Calculated properties

## monoclinic InCrF6 (indium chromium fluoride) (C2/m)
r2SCAN+U+rVV10 results
single-layer total magnetization: 3 μB per formula unit
layer height h from lowest to highest nucleus: 2.52 Å
layer-to-layer distance in the crystal: 4.04 Å
nearest atom-pair distance across the interlayer gap: 2.80 Å

## Mg2Sn2As3P (C2), Nd on Mg's site, in the growth that favours it most
r2SCAN+rVV10 with HSE06 band edges results
E_f(q = +1, EF = E_VBM): 1.06 eV
E_f(q = 0, EF = E_VBM): 2.53 eV
E_f(q = -1, EF = E_VBM): 4.32 eV

## polar orthorhombic HfO2 (Pca21), substitutional vanadium impurity at the hafnium site
HSE06 results
no-phonon line energy for electron trapping by the defect in charge state 0: 3.75 eV
lattice relaxation energy for electron capture by the 0 charge state: 1.48 eV
mean phonon energy ħω for electron capture at q = 0: 73 meV
lower-bound Huang-Rhys factor for capture of an electron by the defect with charge 0: 20.2
classical barrier for nonradiative electron capture in the 0 charge state: 0.86 eV
peak emission energy Eem for electron capture at charge 0 (if radiative): 2.26 eV

## C14 YMg2, (10-11) slab, terminated by a half-occupied layer of Mg over 2 Mg
r²SCAN results
γ_surf: 1.01 J m⁻²

## rutile MgF2 (P42/mnm), lithium interstitial, in the growth limit that most favours this defect
r2SCAN with HSE06 band edges results
remark: further charges may be stable
defect formation energy at mid-gap: -1.36 eV

## Ca2(Se2O5)(SeO3) (P-1), Cl on O's site, site 2i at 0.25 0.07 0.96
r2SCAN with HSE06 band edges results
unpaired-electron count n_unp at a net charge of +1: 0.00
unpaired-electron count n_unp at a net charge of 0: 1
unpaired-electron count n_unp at a net charge of -1: 0.00

## cubic AlN (aluminum nitride) (Fm-3m), substitutional magnesium impurity at the aluminum site, in the growth limit that most favours this defect
r2SCAN with HSE06 band edges results
defect formation energy at mid-gap: -1.08 eV

## GaAs0.036N0.964 (P63mc), chemically disordered alloy
HSE06 results
calculated band gap: 2.66 eV